NbS₂Cl₂ [C2/m] by r²SCAN+rVV10 -> density 3.50 g/cc, energy relative to competing phases -52 meV atom⁻¹, crystal binding energy relative to isolated atoms 4.39 eV per atom [experiment: density = 3.45 g/cm³ (monoclinic, X-ray density)]
Fe11Si5 [Pm-3m] by r²SCAN -> density 7.39 g/cc, crystal binding energy relative to isolated atoms 4.83 eV per atom, total DOS at the Fermi energy 0.53 per eV per atom
Mg₃Mn₃Fe₁₀As₈ [P4mm] by r²SCAN -> density 6.37 g/cc, crystal binding energy relative to isolated atoms 3.78 eV per atom, total DOS at the Fermi energy 0.23 per eV per atom
Eu3FeO6 [Cmc21] by r²SCAN -> density 7.16 g/cc, energy relative to competing phases -6 meV atom⁻¹, crystal binding energy relative to isolated atoms 5.63 eV per atom